{"formula": "N on O's site in amorphous InGaZnO4 of low density (5.53 g/cm³)", "case": "at an O site originally bonded to In at 2.13 Å, In at 2.16 Å, In at 2.22 Å, In at 2.34 Å", "xc": "r2SCAN meta-GGA", "remark": "a learned potential made the glass; not checked against measurements, and a related check on crystals missed; one site in one model", "O-vacancy filling reaction energy vs. ½N2 (q_empty = 0, q_filled = -1, EF at CBM, favorable below zero) [eV]": 0.38, "O-vacancy filling reaction energy vs. ½N2 (q_empty = +2, q_filled = -1, EF at CBM, favorable below zero) [eV]": -0.40}
{"formula": "α-cristobalite SiO2(101) surface with 4.9 single silanol groups per nm²", "case": "band of the Si-O stretch of O bonded to Ru and Si (one mode per cell) at the reacting site after the step O-H* + Ru(EtCp)(dmpd) → O-Ru(EtCp)* + Hdmpd (dmpd = 2,4-dimethylpentadienyl), A_cell = 1.6 nm²", "xc": "r2SCAN+rVV10", "remark": "such values missed their lab check in r2SCAN+rVV10; the product may have lower forms", "band position (harmonic approximation) [cm-1]": 1014, "harmonic frequency with H replaced by D [cm-1]": 1014}